InRhO3 (space group R-3c, no. 167), disordered solid solution by r²SCAN => E_f -1.3 eV/atom
B2La3Ni13 (space group P6/mmm, no. 191), isolated Cu solute atom by r²SCAN (remark: it replaces Ni) => ΔH_sol at saturation -0.09 eV, ΔV on adding the solute 1.4 Å³ per solute atom
tetragonal rutile stannic oxide, N–H defect pair (N_O–H_i) by HSE06 (remark: shallow levels aren't counted) => lowest stable net charge 0 e
zinc-blende InP (space group F-43m), C on P's site next to a vacancy of P by HSE06 => pairing energy (positive = bound) for (C_P–Vac_P)^{+2} from C_P^{-1} + Vac_P^{+3} 0.91 eV, pairing energy (positive = bound) for (C_P–Vac_P)^{0} from C_P^{-1} + Vac_P^{+1} 0.47 eV
Sr2FeTaO6 (space group P21/c), (010) surface, ending in 2 O over Sr2FeTaO2, from the bulk band edges by HSE06 => CBM depth below vacuum 3.6 eV
Br2CoO3Sb2 (space group P-1, no. 2) by r2SCAN+U+rVV10 => exfoliation energy normalised by in-plane area 16.3 meV/Å^2, exfoliation energy E_exf 43 meV/atom, monolayer ionization energy 6.47 eV, monolayer EA 3.44 eV
Sr4MnTiO8 (space group Cmmm), neutral Sr vacancy, site 4i at 0 0.35 0, Sr-rich by r2SCAN+U => ΔEf 9.3 eV
C6CoK2N6Na (space group P2_1/c, no. 14), (010) face, top layer N, then CN and C by r²SCAN => E_surf 0.3 J m⁻²
calcium dioxide (CaO2) (space group C2/c, no. 15), N substituting for O (N_O), chemical potentials set by the host's decomposition products by r2SCAN with HSE06 band edges => formation energy with the Fermi level at midgap 3.58 eV
AuO3Sb (space group C2/m, no. 12) by r2SCAN with HSE06 band edges (remark: only lower bounds; The perfect crystal gains by a distortion that a defect or a carrier set off in another calculation, so it is probably unstable at 0 K, and these numbers are for the undistorted form) => Fermi-level limit for hole doping measured upward from the top of the valence band -1.62 eV, depth of the n-type pinning level below EC -0.81 eV
As2Mn2Sr (space group I4/mmm, no. 139), (103) face, top layer Mn, then As, from the bulk band edges by HSE06 => E_vac − E_VBM 4.0 eV
CaAl2Si2-type As2BaCd2 (space group P-3m1, no. 164), Cd-on-As antisite (Cd_As), in the growth environment that most promotes this defect by r2SCAN+rVV10 with HSE06 band edges (remark: further charges may be stable) => formation energy with the Fermi level at midgap 2.14 eV
Cl6CoCs2Na (space group Immm, no. 71), migration of the Na vacancy, ion charge: 1, path: the easiest that leads in all three directions by r2SCAN+U+rVV10 on a learned potential's paths => migration energy for three-dimensional diffusion 1.27 eV
hafnium orthosilicate (HfSiO4) (space group I4_1/amd, no. 141), N substituting for O (N_O) by HSE06 (remark: N_O(+5) may not be converged; the host may rearrange around N_O(+5)) => (+2/+5) charge transition level above the VBM 0.94 eV, (+2/+5) charge transition level below the CBM 6.30 eV
Gd2TiO5 (space group Pnma), (210) surface, ending in 3 O over O, from the bulk band edges by HSE06 => CBM depth below vacuum 2.0 eV
Nb0.5Ni0.5B (space group Cmcm), random alloy by r²SCAN (remark: The cell didn't keep the structure that is given, since its atoms lie 0.28 Å (rms) from their sites, so its values are those of a distorted form) => volume 10 A^3/atom
C24H26Cd2N4O10 (space group P-1, no. 2), (010) face, top layer H (out of HO), then H (out of CH2O2), CH (out of CH2), H (out of CH2), Cd, CHO2 (out of CH2O2), O (out of HO) and HN by r2SCAN+rVV10 => lowest empty surface level below the bottom of the conduction band 0.14 eV, direction-averaged surface stress (tensile positive) 0.2 N/m
CmOAt (space group P4/nmm, no. 129) by r2SCAN+rVV10 => volume 26 A^3/atom
ordered Hf0.5Zr0.5O2 (space group Pc, no. 7), F–vacancy defect pair (F_O–Vac_Zr), compositionally ordered alloy by PBE0 (remark: the host may rearrange around F_O–v_Zr(0); F_O–v_Zr can rearrange into a lower defect) => (−1/0) charge transition level above the VBM 2.08 eV
stannite copper cadmium germanium selenide (space group I-42m, no. 121), Li substituting for Cd (Li_Cd) by HSE06 => (−1/0) charge transition level above the VBM 0.05 eV, (−1/0) charge transition level below the CBM 0.80 eV
Ni2Te (space group P-3m1), (0001) surface, ending in Te over Ni by r2SCAN+rVV10 => shift of the outer Te atoms toward the vacuum, relative to the slab midplane 0.01 Å
Sc2TeO6 (space group P42/mnm), interstitial Sc, in the growth that favours it most by r2SCAN with HSE06 band edges => formation energy with the Fermi level at midgap 4.27 eV
Sc0.492Y0.508N (space group Fm-3m, no. 225), disordered solid solution by r²SCAN => enthalpy of mixing 66.1 meV/atom, alloy interaction parameter 0.529 eV per shared site, mass density 5.16 g/cm^3, V/V_Vegard − 1 0.8 %
β-tin(II) selenide, (010) face, top layer Sn, then Se by r2SCAN+rVV10 => calculated electronic band gap of the surface 0.29 eV